First-principles data

Compound, System, Method, Remark, Binding energy E_b of the carbon 1s level with respect to the Fermi energy after calibration to one experimental line [eV]
clean (110) surface of NiAl, "C atom (in a molecule with no bond to the surface; bonded to H, 2 C and Ru; one of 8 alike) of intact adsorbed Ru(EtCp)2, 1.08 nm⁻² coverage", PBEsol ΔSCF on r²SCAN+rVV10 geometries, "its lab check passed, but had no case like this; the hole is probably overscreened in this small cell", 284.32